MoCl5 on α-cristobalite SiO2(101) with 4.9 Si-CH3/nm², associative (non-dissociative) adsorption at 0.61 nm⁻²
functional: r2SCAN+rVV10
remark: at best metastable, as a reacted form is lower in r2SCAN+rVV10
adsorbate net charge from Bader analysis: -0.01 e
ΔE_vac on adsorption: 0.17 eV
size of the Hirshfeld-partitioned spin moment on the adsorbed species: 1.00 μB

the reaction Co(iPr-dad)2* → Co(iPr-dad)* + iPr-dad* on Co/Si-terminated CoSi(100) precovered with 20.5 Co per nm², 1.56 nm² cell, iPr-dad: 1,4-diisopropyl-1,4-diazabutadiene
functional: r2SCAN+rVV10//rev-vdW-DF2
remark: the same calculation in rev-vdW-DF2 missed its lab check on clean surfaces' barriers; the energy of spin polarization is rev-vdW-DF2's; the barrier may be far too high, as the path may not begin at the reactant's lowest pose; the surface itself rearranges; DFT didn't follow the whole path; the slab's lower magnetic state isn't used; may be off by tenths of an eV, from the treatment of spin
forward barrier E_a,fwd, referenced to the adsorbed reactant: 3.20 eV

4H-silicon carbide, Na_{C} defect, 4H, Na_C(h), off-center and interstitial-plus-vacancy-like, charge +2, 1 unpaired electron, [Na_C] = 1e20 cm⁻³, free-carrier scattering not included, direction-averaged value
functional: PBEsol (partly with r2SCAN force constants) + T-matrix and Boltzmann transport
remark: the same calculation in r2SCAN missed its lab check on dopants that give free carriers; the defect's scattering is probably a little low; leaves out scattering by the defect's spin or reorientation; may not be converged in the phonon mesh; from a small supercell, whose images affect the defect strongly; rough, as a distortion around the defect is nearly unstable; sensitive to a small gap between the defect's levels
phonon heat conductivity at a temperature of 200 K: 194 W/m-K
phonon heat conductivity at a temperature of 400 K: 105 W/m-K
phonon heat conductivity at a temperature of 600 K: 76.9 W/m-K

ruthenium interstitial in amorphous Y2O3, charge: 0, configurational average over supercells
functional: r2SCAN
remark: a learned potential made the glass
Bader charge of ruthenium (Ru) at the saddle point of the diffusion hop: 0.12 e
saddle-point net spin moment for migration: 0.0 μB
first-neighbor distance of Ru at the saddle point for migration: 2.15 Å
strain energy of the amorphous host at the migration saddle point: 0.85 eV

amorphous Ga-Zn-O with Ga:Zn = 5:1, Ga atom (with a share of the trapped electrons; neighbours O at 1.87, 1.99 and 2.01 Å; nearest metal Ga at 2.53 Å; 1.18 Å from the defect) at an O vacancy with one H 2.0 Å away (charge -1; as H on metal; the missing O was bonded to 3 Ga; the metals nearest to the vacant site are Ga at 1.2 Å, Ga at 1.5 Å, Ga at 2.9 Å, Ga at 3.3 Å and Ga at 3.5 Å)
functional: HSE06 ΔSCF on r2SCAN geometries
remark: not checked against measurements; a learned potential made the glass; metals trap two of the electrons; includes a lasting rearrangement of the glass; without the cell's charged background, about 0.2 eV higher per unit of positive charge
core-electron binding energy shift ΔCEBE of Ga 2p from the Ga mean in the defect-free film: -0.31 eV

amorphous In-Ga-O with In:Ga = 1:2, Ga atom (bonded to 4 O; 3.84 Å from the defect) at an O vacancy (charge 0; the missing O was bonded to 3 Ga; nearest metals Ga at 1.5 Å, In at 2.2 Å, Ga at 2.8 Å, Ga at 2.9 Å and Ga at 3.4 Å)
functional: LAK on r2SCAN geometries
remark: such values missed their lab check; a learned potential made the glass
⁷¹Ga quadrupole coupling C_Q (eQV_zz/h): 17.0 MHz

ScCl3 + Si2Cl6 → Sc(SiCl3)Cl2 + SiCl4 silylation transition state in the gas phase, singlet-state reaction
functional: ωB97X-D3(BJ)
length of the Sc-Cl bond being cleaved: 2.86 Å
MBO of the breaking Sc–Cl bond: 0.25
breaking Si–Si bond length: 2.85 Å
MBO of the breaking Si–Si bond: 0.36
bond-forming Sc···Si distance: 2.74 Å
Mayer bond order of the developing scandium–silicon bond: 0.43

wurtzite Al0.67Sc0.33N with 8.33% of the anions replaced by As, zero external stress, random alloy modelled by one Al32Sc16N44As4 SQS
functional: PBEsol
remark: the same calculation in r2SCAN+rVV10 missed its lab check
high-frequency relative permittivity ε_∞ perpendicular to c: 6.15
optical dielectric constant along the c-axis: 6.75

amorphous In-Zn-O with In:Zn = 2:1, O atom (bonded to 2 In and 2 Zn at 1.95 to 2.51 Å), quenched, defect-free, sample ID 7
functional: HSE06 on r2SCAN geometries
remark: such values missed their lab check; a learned potential made the glass
¹⁷O C_Q: 2.51 MHz

zinc-blende gallium arsenide, Vac_{As}–Sn_{Ga} complex, charge 0, atom: Sn with 3 As at 2.68 to 2.72 Å, part of the defect
functional: PBEsol ΔSCF on r2SCAN geometries
remark: such values missed their lab check, which had only other elements; one k-point can split like atoms by about 0.3 eV; less sure, as charge may have moved towards the hole
Sn 3d XPS chemical shift vs. Sn on the Ga site (q = +1): -1.00 eV

1,3-CHD* → cyclo[CH2CHCHCHCHCH]* + H* on the Pt(111) surface, chd: 1,3-cyclohexadiene
functional: rev-vdW-DF2
remark: not checked against measurements
ΔE of reaction with adsorbates at infinite separation: -0.36 eV

Al(CH3CH(CH2)CH3)(hfac) adsorbed on Al/Cu-terminated η2-CuAl(001) (axes b < c < a), hfac: hexafluoroacetylacetonate
functional: rev-vdW-DF2
q_ads (Bader): -1.25 e
ΔΦ upon adsorption (1 adsorbate per 1.48 nm²): 0.22 eV
ω_max of the adsorbate (harmonic): 3099 1/cm